DFT results

crystal	theory	remark	result
the reaction SiCl2CH3* → CH3* + SiCl2* on Mo/Si-terminated tetragonal MoSi2(110)	rev-vdW-DF2	-	carbon-silicon distance in the activated complex (bond being broken) 2.50 angstrom; absolute value of the transition-state imaginary frequency, frozen slab 180 1/cm; transition-state net Bader charge of the adsorbate -0.59 e; ZPE correction to the forward barrier -0.02 eV
surface reaction SiCH3* + H* → CH4* + Si* at the Si-terminated HfSi(210) facet (axis convention b < c < a)	rev-vdW-DF2	a lower path, on which other bonds change too, may exist	carbon-silicon distance in the activated complex (bond being broken) 2.16 angstrom; transition-state C–H distance for the bond being formed 1.50 angstrom; absolute value of the transition-state imaginary frequency, frozen slab 1167 1/cm; transition-state net Bader charge of the adsorbate -0.40 e; ZPE correction to the forward barrier -0.05 eV